DFT results

When the Ba-Ag-Al compound BaAgAl2 in R-3m is calculated with PBEsol, the resistivity times mean free path, ρλ (along c) is 20.22 10⁻¹⁶ Ω m², the Poisson's ratio (Hill average) is 0.261, the longitudinal speed of sound in a polycrystal is 4.106 km/s, the transverse speed of sound in a polycrystal is 2.337 km/s and the elastic Debye temperature is 261.2 K.

When the Ni-Cu compound NiCu5 in P-6m2 is calculated with r2SCAN+rVV10, the resistivity times mean free path, ρλ (along c) is 11.05 10⁻¹⁶ Ω m².

When ordered Hf0.5Ti1.5Zn in P4mm (lattice parameters set to HfTi3Cu2 values) is calculated with PBEsol, the resistivity times mean free path, ρλ (along c) is 17.13 10⁻¹⁶ Ω m².

We ran r2SCAN on the Sr-Rh-Ni-Ga compound SrRhNiGa2 in I-4m2 and found that its resistivity times mean free path, ρλ (along c) is 13.50 10⁻¹⁶ Ω m².

We ran PBEsol on the Pt-Al compound PtAl3 in P-3m1 and found that its resistivity times mean free path, ρλ (along c) is 10.15 10⁻¹⁶ Ω m².

We ran r2SCAN on copper nickel indium antimonide (CuNi2InSb) in P3m1 and found that its resistivity times mean free path, ρλ (along c) is 22.65 10⁻¹⁶ Ω m².

When the Mg-Au-Zn compound Mg2AuZn3 in R-3m is calculated with PBEsol, the resistivity times mean free path, ρλ (along c) is 12.54 10⁻¹⁶ Ω m².

When lanthanum germanide (La3Ge) in I4/mmm is calculated with r2SCAN, the resistivity times mean free path, ρλ (along c) is 12.97 10⁻¹⁶ Ω m².

When AlB2 in P6/mmm is calculated with r2SCAN, the resistivity times mean free path, ρλ (along c) is 6.830 10⁻¹⁶ Ω m².

When strontium magnesium copper silicide (SrMgCuSi2) in I-4m2 is calculated with r2SCAN, the resistivity times mean free path, ρλ (along c) is 22.26 10⁻¹⁶ Ω m².

When yttrium lanthanum gallium nitride (Y2LaGaN) in P4/mmm is calculated with r2SCAN, the resistivity times mean free path, ρλ (along c) is 23.65 10⁻¹⁶ Ω m².

We ran r2SCAN on ZrCu2Si2 in I4/mmm and found that its resistivity times mean free path, ρλ (along c) is 27.66 10⁻¹⁶ Ω m².

When yttrium rhodium boride (YRh3B2) in P6/mmm is calculated with PBEsol, the resistivity times mean free path, ρλ (along c) is 5.679 10⁻¹⁶ Ω m².

We ran PBEsol on the Zr-Zn-Al compound ZrZnAl2 in P4/mmm and found that its resistivity times mean free path, ρλ (along c) is 13.86 10⁻¹⁶ Ω m².

When Y4ZrCu in P4/mmm is calculated with r2SCAN, the resistivity times mean free path, ρλ (along c) is 60.65 10⁻¹⁶ Ω m².

We ran r2SCAN on the Ta-V-Mo compound Ta3VMo2 in P4/mmm and found that its resistivity times mean free path, ρλ (along c) is 9.239 10⁻¹⁶ Ω m².

We ran PBEsol on the Ca-In-Zn compound CaIn3Zn in I4mm and found that its resistivity times mean free path, ρλ (along c) is 54.42 10⁻¹⁶ Ω m².

We ran r2SCAN on the Ta-Ni-Al compound TaNi3Al2 in P4/mmm (lattice parameters set to TaIr3Al2 values) and found that its resistivity times mean free path, ρλ (along c) is 10.22 10⁻¹⁶ Ω m².

We ran r2SCAN on YTaC2 in R-3m and found that its resistivity times mean free path, ρλ (along c) is 26.48 10⁻¹⁶ Ω m².

We ran PBEsol on LaMo2Si2N in I4/mmm and found that its resistivity times mean free path, ρλ (along c) is 84.76 10⁻¹⁶ Ω m².

We ran r2SCAN on the Zn-Zr-Ti compound ZnZr3Ti2 in P4/mmm (lattice parameters set to MgZr3Ti2 values) and found that its resistivity times mean free path, ρλ (along c) is 27.81 10⁻¹⁶ Ω m².

We ran r2SCAN on tungsten zinc silicide (W2ZnSi3) in P4mm and found that its resistivity times mean free path, ρλ (along c) is 16.26 10⁻¹⁶ Ω m².

When the Mg-Zr-Cd compound MgZrCd in P4/nmm is calculated with r2SCAN, the resistivity times mean free path, ρλ (along c) is 29.67 10⁻¹⁶ Ω m².

We ran r2SCAN on the Ta-Ru-Rh-Al compound TaRu2RhAl2 in P4mm (remark: doubtful) and found that its resistivity times mean free path, ρλ (along c) is 89.48 10⁻¹⁶ Ω m².